HSE12 predicts that ordered Sr₀.₅Ba₀.₅F₂ [R-3m] has a calculated Eg of 9.3 eV. PET-MAD-S 1.6 (machine-learned potential) gives SnPbAuBr₇ [P1] an average volume per atom of 32 Å^3/atom. MACE-MPA-0 (machine-learned potential) predicts that Ga5In3As8 [P3m1] has a frequency of the lowest Γ-point optical mode (negative values denote imaginary frequencies) of 23.27 cm-1. PBEsol gives Mg4Cd2TeSe5 [P1] (remark: without LO-TO splitting) a highest optical phonon frequency at Γ of 291 cm-1. G0W0+BSE gives C2BiO3 [C2/m] (-2.4% biaxial strain in the (100) plane, other dimensions held) an exciton binding energy (lowest direct state) of 1.469 eV and a n(589 nm) with excitonic effects of 2.206. TM gives Ti₃GaN₂ [P6₃/mmc] a density of electronic states g(E) within roughly 0.4 eV on either side of the Fermi level of 0.481 states/eV per atom. MS2 predicts that La₂AuGe [Fm-3m] (on the lattice of La2ZnGe) has a calculated Eg of 0.0 eV. HISS gives TiTa₂N [P4/nmm] (on the lattice of TiV2N) a density of electronic states g(E) within roughly 0.2 eV on either side of the Fermi level of 0.360 states/eV per atom.